Within optB88-vdW, a neutral vacancy on the arsenic sublattice (V_{As}) (site 4 of 4) in ordered Al0.5Ga0.5As in Cm, monoclinic (supercell size: 36 atoms) (remark: doubtful) is found to have a total spin magnetic moment of the cell of 0.480 Bohr magnetons and a maximum site-projected spin moment of 0.068 Bohr magnetons.